formula; system; method; remark; κL (300 K, boundary MFP 20 nm) [W/(m·K)]; κL (300 K, boundary MFP 100 nm) [W/(m·K)]; κL (300 K, boundary MFP 1000 nm) [W/(m·K)]
4H-SiC; point defect Se_C, 4H structure, h site of the C sublattice, defect charge +2, 1 × 10^20 defects per cm³, scattering by free carriers omitted, mean over directions; HSE06 (partly with r²SCAN force constants) + T-matrix and Boltzmann transport; "the same calculation in r2SCAN missed its lab check on dopants that give free carriers; the defect's scattering is probably a little low"; 24.9; 51.4; 87.8